First-principles data

Compound & Space group & Case & Theory & Remark & Result \\
\hline
SrPtPd2As & C2/m & - & r2SCAN+SOC & - & electronic DOS in a window of about ±0.4 eV centered on the Fermi energy 0.449 states/eV per atom \\
cubic Ca3Ru4Ge4 & I-43m, no. 217 & gallium at the germanium position (Ga_Ge), 1 out of 12 & HSE06 & - & electronic DOS in a window of about ±0.4 eV centered on the Fermi energy 0.361 states/eV per atom \\
monoclinic Pd4Au3In2 & C2/m, no. 12 & neutral palladium-site vacancy (V_Pd) (next to 6 Au, 3 In and 3 Pd), supercell size: 36 atoms & HSE06 & - & electronic DOS in a window of about ±0.4 eV centered on the Fermi energy 0.268 states/eV per atom \\
TiCr2 & Fd-3m & Sb substituting for Ti, 12.5% Sb & HLE17 & - & electronic DOS in a window of about ±0.4 eV centered on the Fermi energy 0.968 states/eV per atom \\
rhombohedral Ta5Nb & R-3m, no. 166 & - & LDA (VWN) & - & electronic DOS in a window of about ±0.4 eV centered on the Fermi energy 1.008 states/eV per atom \\
tetragonal MgLa2Ir3Ge4 & P-4m2, no. 115 & indium at the magnesium position (In_Mg), 1 out of 4 & PBEsol & - & electronic DOS in a window of about ±0.4 eV centered on the Fermi energy 0.587 states/eV per atom \\
tetragonal ZrRu2Si2 & I4/mmm, no. 139 & neutral silicon-site vacancy (V_Si), supercell size: 25 atoms & r2SCAN & - & electronic DOS in a window of about ±0.4 eV centered on the Fermi energy 0.482 states/eV per atom \\
cubic Hf3NbRh12 & Im-3m, no. 229 & - & r2SCAN & - & electronic DOS in a window of about ±0.4 eV centered on the Fermi energy 0.764 states/eV per atom; mixing energy relative to NbRh3 and HfRh3 in the Pm-3m structure -7.632 meV/atom \\
tetragonal Cu2Sn & P4/nmm, no. 129 & gallium at the tin position (Ga_Sn), 1 out of 8 & PBEsol & - & electronic DOS in a window of about ±0.4 eV centered on the Fermi energy 0.317 states/eV per atom \\
triclinic Sc2Ti2N3 & P-1, no. 2 & - & BEEF-vdW & - & electronic DOS in a window of about ±0.4 eV centered on the Fermi energy 0.424 states/eV per atom \\
rhombohedral CoAg2Al2 & R3m, no. 160 & - & r2SCAN & - & electronic DOS in a window of about ±0.4 eV centered on the Fermi energy 0.380 states/eV per atom; spin polarisation near the Fermi level -16.49 %; max. atomic spin moment m_s 1.683 Bohr magnetons \\
orthorhombic LaZnGe & Cmcm, no. 63 & - & r2SCAN+SOC & - & electronic DOS in a window of about ±0.4 eV centered on the Fermi energy 0.550 states/eV per atom \\
rhombohedral Al4Zr2C5 & R-3m, no. 166 & boron at the carbon position (B_C) (next to 5 Al), 1 out of 15 & AM05 & - & electronic DOS in a window of about ±0.4 eV centered on the Fermi energy 0.221 states/eV per atom \\
trigonal TaWS2Se2 & P3m1, no. 156 & molybdenum at the tungsten position (Mo_W), 1 out of 4 & vdW-DF-cx & - & electronic DOS in a window of about ±0.4 eV centered on the Fermi energy 0.363 states/eV per atom \\
monoclinic Ir5RhCo8 & C2, no. 5 & - & HSE06 & - & electronic DOS in a window of about ±0.4 eV centered on the Fermi energy 0.490 states/eV per atom; spin polarisation near the Fermi level -11.86 %; max. atomic spin moment m_s 2.220 Bohr magnetons \\
PdNb2Te6 & - & molybdenum at the niobium position (Mo_Nb) in a sheet, 1 out of 6 & HSE06 & - & electronic DOS in a window of about ±0.4 eV centered on the Fermi energy 0.197 states/eV per atom \\
Rh3Ga4 & R-3m & - & HISS & - & electronic DOS in a window of about ±0.4 eV centered on the Fermi energy 0.332 states/eV per atom \\
ZrCu2Sn & P63/mmc & neutral Sn vacancy, 32-atom cell & SOGGA & - & electronic DOS in a window of about ±0.4 eV centered on the Fermi energy 0.298 states/eV per atom \\
Heusler ScCu2Ga & Fm-3m, no. 225 & - & PBEsol & - & electronic DOS in a window of about ±0.4 eV centered on the Fermi energy 0.350 states/eV per atom \\
Ni10SnSiSe4 & Cmmm & - & vdW-DF-cx & - & electronic DOS in a window of about ±0.4 eV centered on the Fermi energy 0.610 states/eV per atom \\
tetragonal MgSc2Al9 & P4/mmm, no. 123 & - & r2SCAN+SOC & - & electronic DOS in a window of about ±0.4 eV centered on the Fermi energy 0.350 states/eV per atom \\
trigonal IrCoPbO6 & P312, no. 149 & neutral interstitial copper (Cu_i), supercell size: 27 atoms & r2SCAN & doubtful: the cells may be in different spin or electronic states, so their differences needn't come from the stated change & electronic DOS in a window of about ±0.4 eV centered on the Fermi energy 0.412 states/eV per atom \\
tetragonal Ca2LaCu & P4mm, no. 99 & - & BEEF-vdW & - & electronic DOS in a window of about ±0.4 eV centered on the Fermi energy 1.194 states/eV per atom \\
Mg15Si & P-6m2 & - & optB88-vdW & - & electronic DOS in a window of about ±0.4 eV centered on the Fermi energy 0.405 states/eV per atom \\